Calculated properties

| Formula | Symmetry | Method | Result |
|---|---|---|---|
| YCuSi | P63/mmc | DFT (PBEsol) | volumetric mass density 5.55 g cm⁻³; DOS at E_F 0.44 per eV per atom |
| Ra3Er4O9 | R-3 | r2SCAN meta-GGA | volumetric mass density 9.11 g cm⁻³ |
| NaSn | I41/acd | r2SCAN meta-GGA | calculated VBM–CBM gap 0.69 eV |
| K3Ti2F9 | C2 | r2SCAN+U | volumetric mass density 3.14 g cm⁻³; energy above the convex hull of competing phases 12 meV/atom |